compound  space group  case  theory  remark  result
(1 1 0) Mg$_2$TiAu$_3$ surface  P4/mmm  thickness t = 4.5 Å  vdW-DF-C09  -  N(E) within ~0.2 eV of E$_F$ 0.800 states/eV per atom; spin polarization near E$_F$ 14.75 %; largest atomic spin magnetic moment 1.135 μB
CuAgCdSiTe$_4$  C2  -  WC  -  theoretical VBM–CBM gap 0.28 eV
Sr3TaNbO8  R3m  -  GW (G₀W₀@HSE06)  -  strong-absorption onset (α = 10 μm⁻¹) 7.160 eV; reflectivity R(λ = 589 nm) 8.934 %; index of refraction at 589 nm 1.853; imaginary refractive index (589 nm) 0.000; index of refraction at 193 nm 2.269; imaginary refractive index (193 nm) 0.000
Hf$_3$CuC  Cmcm  -  PET-OMAD-S (machine-learned potential)  -  wavenumber of the lowest-lying optical phonon at the Brillouin zone centre (negative if imaginary) 69.15 cm-1
Ca2MgRh4As3  P-4m2  P substituting for As (4-fold site), 1 in 12  GGA-PBEsol  doubtful: the cell isn't fully relaxed  N(E) within ~0.4 eV of E$_F$ 0.430 states/eV per atom
SrPb$_3$  Pm-3m  -  SCAN  -  N(E) within ~0.4 eV of E$_F$ 0.420 states/eV per atom
(11-20) Mg$_2$Pd$_4$AuBi surface  R-3m  thickness t = 9.1 Å  GGA-PBEsol  -  γ$_{surf}$ 1.00 J/m2
Chevrel-phase SrMo$_6$Se$_8$  -  P$_\text{Se}$ (3-fold site), on 1 of 16 sublattice sites  DFT-LDA  doubtful: it includes the strain energy of another functional's geometry  substitution energy 1.07 eV
Fe$_4$Rh$_5$Cu  P4/mmm  -  GGA-PBEsol  -  wavenumber of the lowest-lying optical phonon at the Brillouin zone centre (negative if imaginary) 75.09 cm-1
La$_6$Ge$_3$I$_5$  P-1  neutral v$_\text{La}$ (next to 4 Ge and 2 I), supercell size: 28 atoms  r²SCAN+SOC  -  N(E) within ~0.4 eV of E$_F$ 0.356 states/eV per atom
GaAlPSb  P-4m2  S substituting for P (next to 4 Al), 1 in 8  HSE06 hybrid DFT  -  substitution energy 0.48 eV
RbLiCuAs  P2$_1$/m  -  HSE06 hybrid DFT  -  conduction-band effective mass 0.39 mₑ
NbS$_2$  R3m  two-dimensional crystal, number of layers: 4  vdW-DF2  -  N(E) within ~0.2 eV of E$_F$ 0.840 states/eV per atom
FeCoNi$_2$  P4/mmm  neutral Fe$_\text{Co}$, 32-atom cell, chemical potentials of the pure elements  GGA-PBEsol  -  ΔE$_f$ 0.03 eV
Hf$_2$MoSi$_2$  P4/mbm  -  MACE-MPA-0 (machine-learned potential)  -  Hill shear modulus 96.21 GPa; E$_{VRH}$ 244.3 GPa; elastic stiffness c11 274.7 GPa; elastic stiffness c12 171.9 GPa; elastic stiffness c13 117.8 GPa; elastic stiffness c33 242.3 GPa
CoAuCuSn$_3$  P-3m1  -  GGA-PBEsol  -  cell volume per atom 18.8 Å3/atom
(1 0 0) La$_3$Cu surface  Imm2  thickness t = 5.4 Å  r²SCAN+SOC  doubtful: it includes the strain energy of another functional's geometry  γ$_{surf}$ 0.92 J/m2
TaP  I4$_1$md  Mn$_\text{Ta}$, 10% Mn substitution  mBEEF  doubtful: the moment doesn't fit the electron count, so bands are partly filled on this k-mesh  net μ$_{spin}$ per cell 2.328 μB; largest atomic spin magnetic moment 3.407 μB
Ti$_5$Se$_4$  I4/m  S$_\text{Se}$, on 1 of 12 sublattice sites  DFT-LDA  -  N(E) within ~0.4 eV of E$_F$ 0.787 states/eV per atom
Pt2AuCu5  I4/mmm  neutral Cu vacancy (next to 2 Au, 6 Cu and 4 Pt), 32-atom cell, from the pure elements  r2SCAN meta-GGA  -  ΔE$_f$ 1.21 eV
Ge$_4$SSe$_3$  Cmc2$_1$  two-dimensional crystal, number of layers: 2  rev-vdW-DF2  doubtful  ionization potential 4.84 eV
CaMg$_6$Gd  P-6m2  -  HSE06 hybrid DFT  -  magnetization M 1.03 μ_B/atom
Cu$_2$Al$_3$  P-3m1  Co$_\text{Cu}$, on 1 of 12 sublattice sites  vdW-DF-C09  -  N(E) within ~0.4 eV of E$_F$ 0.264 states/eV per atom
CdGa$_2$Se$_2$Te$_2$  C2  Bi$_\text{Te}$, on 1 of 10 sublattice sites  HSE06 hybrid DFT  -  theoretical max. energy gap near E$_F$ 0.838 eV; theoretical electronic gap between occupied and empty levels 0.838 eV; net μ$_{spin}$ per cell 1 μB; largest atomic spin magnetic moment 0.298 μB